Calculated properties

crystal & functional & remark & ⟨v$_{F}$⟩ [10⁵ m/s] \\
\hline
hcp Cd & AM05 & doubtful & 12.10 \\